DFT results

Within DFT (PBEsol), a (001) film of CoCr2Te4 (about 12 Å thick (on the ordered crystal's own axes)) is found to have a density of states within about 0.2 eV of the Fermi energy of 0.659 states/eV per atom, a spin polarization near the Fermi level of 37.53 % and a largest single-site spin moment (m_max) of 3.233 μB.

Substitutional fluorine on the oxygen site in CuO [P42/mmc, tetragonal] (25% F) was studied in r2SCAN meta-GGA, where its lattice parameter along the a axis equals 2.919 angstrom, its c-axis lattice parameter equals 5.258 angstrom and its ⟨d_NN⟩ (dopant site, 4-fold coordination) equals 2.068 angstrom.

TiMo [Pm-3m, cubic] was studied in DFT (PBEsol), where its volume per atom equals 15.3 A^3/atom.

Within TM, NbCo4Ag [F-43m, cubic] is found to have a density of states within about 0.4 eV of the Fermi energy of 1.138 states/eV per atom, a spin polarization near the Fermi level of -49.27 % and a largest single-site spin moment (m_max) of 1.333 μB.

Within DFT (PBEsol), PtTe2 [P-3m1] is found to have a lattice parameter along the a axis of 4.046 angstrom and a c-axis lattice parameter of 5.148 angstrom. In the lab, it shows a = 4.01, c = 5.201 Å (CdI2 type).

Pt3Ir2Co [Cmmm] was studied in r²SCAN+rVV10, where its net magnetization equals 0.43 μB per atom.

PdPt2Al [P4/mmm, tetragonal] was studied in RPA@r²SCAN, where its formation energy referenced to the Pm-3m phases of Pt3Al and Pd3Al equals -2.993 meV/atom.

Within r²SCAN+rVV10, Cu2As2ClF9 [P1, triclinic] (middle pair) (remark: not the ground state) is found to have a net spin magnetisation per cell of 4 μB and a largest single-site spin moment (m_max) of 0.787 μB.

Within r2SCAN meta-GGA, substitutional antimony on the selenium site (2-fold site) in Ag2TeSe4 [Pbam, orthorhombic] (1 in 16) is found to have a mean dopant–nearest-neighbour distance of 2.471 angstrom.

SrAu4CuGa2(10-10) surface [R-3m, rhombohedral] (5.1 Å film) was studied in HSE06 hybrid DFT, where its E_vac − E_F equals 3.65 eV.

Within PET-OMat-S (machine-learned potential), CsPdBr3 [C2/m, monoclinic] is found to have a Voigt–Reuss–Hill shear modulus of 2.50 GPa, a modulus of elasticity (Hill average) of 6.62 GPa, a Voigt-Reuss-Hill Poisson ratio ν_VRH of 0.327, a longitudinal acoustic velocity (polycrystalline average) of 1.575 km s⁻¹, a transverse elastic wave velocity in the polycrystal of 0.799 km s⁻¹ and a Θ_D (elastic) of 77.51 K.

Fe2PdNi [I4/mmm, tetragonal] was studied in EAM (force field), where its Voigt–Reuss–Hill shear modulus equals 44.43 GPa, its modulus of elasticity (Hill average) equals 121.2 GPa, its elastic stiffness constant C11 equals 170.0 GPa, its elastic stiffness constant C12 equals 137.5 GPa, its elastic stiffness constant C13 equals 133.9 GPa and its elastic stiffness constant C33 equals 182.8 GPa.

Within MVS, Heusler MnRh2Al(110) surface (6.3 Å film) is found to have an E_vac − E_F of 4.59 eV.

A (110)-oriented film of Ba3Ga2 (about 12 Å thick, with Sr for the outermost Ba) was studied in DFT (PBEsol), where its density of states within about 0.2 eV of the Fermi energy equals 0.850 states/eV per atom.

A two-dimensional structure of Ga3SeS2 was studied in HSE12s, where its computed largest gap near E_F equals 3.178 eV and its computed occupied-unoccupied gap equals 3.178 eV.

YMoO3(001) surface [Pnma, orthorhombic] (10.4 Å film) was studied in DFT-LDA (remark: not the ground state), where its density of states within about 0.2 eV of the Fermi energy equals 0.761 states/eV per atom, its spin polarization near the Fermi level equals 11.57 % and its largest single-site spin moment (m_max) equals 1.490 μB.